{"compound": "YLuO3", "space_group": "R3c", "method": "r²SCAN+D3(BJ)", "average volume per atom [Å3/atom]": 13.9}
{"compound": "chalcopyrite ZnSnAs2", "space_group": "I-42d", "system": "W at the Zn position, 10% W", "method": "r2SCAN meta-GGA", "unit-cell parameter a [Å]": 5.873, "cell length c [Å]": 11.81, "⟨dNN⟩ (dopant site, 4-fold coordination) [Å]": 2.419, "lattice volume change on a per-atom basis [%]": 0.688}
{"compound": "(010) orthorhombic RuSn4 surface", "space_group": "Ccce", "system": "11.8 Å film", "method": "optB86b-vdW", "calculated energy gap [eV]": 0.00}
{"compound": "rhombohedral MgPSe3", "space_group": "R-3", "system": "nanosheet, 2 layers", "method": "HSEsol", "calculated direct gap Eg,dir [eV]": 2.998}
{"compound": "tetragonal La2Pt4InSi3", "space_group": "P-4m2", "method": "BEEF-vdW", "DOS within ~0.4 eV of EF [states/eV per atom]": 0.543}
{"compound": "tetragonal WRhPtNi", "space_group": "I-4m2", "system": "neutral Ni-on-W antisite defect, 32-atom cell, from the pure elements", "method": "r2SCAN meta-GGA", "ΔEf [eV]": 0.91}
{"compound": "monoclinic Au2HgSiSSe3", "space_group": "Cm", "method": "optPBE-vdW", "formation energy per atom [eV atom⁻¹]": -0.16}
{"compound": "trigonal ordered PtS0.5Se1.5", "space_group": "P3m1", "system": "Br at the Se position (site 1 of 3), 8.33% Br", "method": "rev-vdW-DF2", "DOS within ~0.4 eV of EF [states/eV per atom]": 0.329}
{"compound": "(100) orthorhombic Ba3Sr2Ca surface", "space_group": "Cmmm", "system": "9.9 Å film", "method": "HSE06 hybrid DFT", "remark": "doubtful: it includes the strain energy of another functional's geometry", "γ_surf [J m⁻²]": 0.33}
{"compound": "(11-20) rhombohedral LaTlSeTe surface", "space_group": "R3m", "system": "6.7 Å film", "method": "r2SCAN meta-GGA", "γ_surf [J m⁻²]": 0.59}
{"compound": "LuH2Br", "system": "neutral missing Br atom in a sheet, 32-atom cell", "method": "r²SCAN+rVV10", "EA [eV]": 3.50}
{"compound": "Cs2MoOBr5", "space_group": "I4mm", "system": "(100) surface, 3.7 Å film", "method": "r²SCAN+D3(BJ)", "remark": "doubtful: it includes the strain energy of another functional's geometry", "γ_surf [J m⁻²]": 0.17}
{"compound": "tetragonal TaWMo14", "space_group": "P4/mmm", "system": "Hf at the Mo position (site 3 of 5), 1 in 28", "method": "r²SCAN+SOC", "DOS within ~0.4 eV of EF [states/eV per atom]": 0.485}
{"compound": "In2Te5(II)", "system": "nanosheet, 2 layers", "method": "rVV10", "effective mass of electrons [m_0]": 0.22}
{"compound": "orthorhombic AlIn3SbTe3", "space_group": "Immm", "method": "DFT (PBEsol)", "DOS within ~0.4 eV of EF [states/eV per atom]": 0.344}
{"compound": "Bi2S2Te", "space_group": "R3m", "system": "Sb substituting for Bi (next to 3 S and 3 Te), 1 in 14", "method": "rev-vdW-DF2", "calculated largest eigenvalue gap in the neighborhood of the Fermi level [eV]": 0.626, "calculated occupied-unoccupied gap [eV]": 0.626}
{"compound": "Rb2MnF5", "space_group": "P4/mmm", "system": "Ni substituting for Mn, 1 in 4", "method": "HSE06 hybrid DFT", "remark": "doubtful", "calculated largest eigenvalue gap in the neighborhood of the Fermi level [eV]": 0.604}
{"compound": "Hf4InGaN2", "space_group": "P-6m2", "system": "(11-20) surface, 8.0 Å film", "method": "DFT (PBEsol)", "remark": "doubtful", "DOS within ~0.2 eV of EF [states/eV per atom]": 0.562}
{"compound": "monoclinic Ir2Cu2SO5", "space_group": "Cm", "method": "DFT-LDA", "DOS within ~0.4 eV of EF [states/eV per atom]": 0.576}
{"compound": "monoclinic TiSn3S4Se4", "space_group": "C2", "system": "Cl at the Se position (site 1 of 2), 1 in 8", "method": "r²SCAN+D3(BJ)", "calculated largest eigenvalue gap in the neighborhood of the Fermi level [eV]": 0.446, "calculated occupied-unoccupied gap [eV]": 0.000}
{"compound": "La2Ni3AuAs4", "space_group": "P-4m2", "system": "neutral Ni-on-La antisite, 30-atom cell, from the pure elements", "method": "r2SCAN meta-GGA", "ΔEf [eV]": 4.96}
{"compound": "K2NaTlI4", "space_group": "P2/m", "system": "neutral K vacancy (site 2 of 2), 32-atom cell, from the pure elements", "method": "r²SCAN+D3(BJ)-ATM", "remark": "doubtful: it includes the strain energy of another functional's geometry", "ΔEf [eV]": 4.22}
{"compound": "La8AgGa2", "space_group": "P-1", "system": "neutral Ga vacancy, 33-atom cell", "method": "HSE06 hybrid DFT", "DOS within ~0.4 eV of EF [states/eV per atom]": 0.881}
{"compound": "tetragonal Sr2Pd4Ga3Al", "space_group": "P-4m2", "system": "neutral Pd-on-Ga antisite defect (4-fold site), 40-atom cell, from the pure elements", "method": "r2SCAN meta-GGA", "ΔEf [eV]": 0.40}